Simulation summary

We ran DFT-PBEsol on Li2MgGeO4 (C2/m) and found that its average distance d_avg from Li to the 6 nearest atoms is 2.145 Å.
When NaLiAs2Se4 (Cm) (1 + 1 superlattice) is calculated with DFT-PBEsol, the average distance d_avg from Li to the 6 nearest atoms is 2.771 Å and the average distance d_avg from Na to the 6 nearest atoms is 2.889 Å.